r2SCAN gives Sc5Pt6Cd (space group Immm) a net spin moment of 0.00 Bohr magnetons per atom.

r2SCAN gives Nb5GaSi2 (space group I4/mcm) a net spin moment of 0.00 Bohr magnetons per atom.

r2SCAN gives cubic ordered Hf0.25Zr0.75N (space group Pm-3m) a net spin moment of 0.00 Bohr magnetons per atom.

r2SCAN+rVV10 predicts that rhombohedral Cd12Zn4TeSe15 (space group R3m) has a net spin moment of 0.00 Bohr magnetons per atom.

vdW-DF-cx predicts that rhombohedral platinum selenide (Pt2Se3) (space group R-3m) has a net spin moment of 0.00 Bohr magnetons per atom.

r2SCAN predicts that orthorhombic intermetallic DyMg2Ru (space group Pnma) (remark: 4f moments left out) has a net spin moment of 0.00 Bohr magnetons per atom.

r2SCAN+rVV10 predicts that BaS (space group Pm-3m) has a net spin moment of 0.00 Bohr magnetons per atom.

r2SCAN predicts that rhombohedral nickel cobalt oxide (Ni3CoO6) (space group R-3) has a net spin moment of 0.30 Bohr magnetons per atom.